| crystal | symmetry | system | functional | calculated bandgap energy [eV] |
|---|---|---|---|---|
| tetragonal ordered Mg0.5Zn0.5Te | P-4m2 | biaxially strained by +1% in the (001) plane, cell otherwise fixed | HSE06 | 2.42 |
| rock salt KH | - | - | GW (G0W0@PBE) | 6.09 |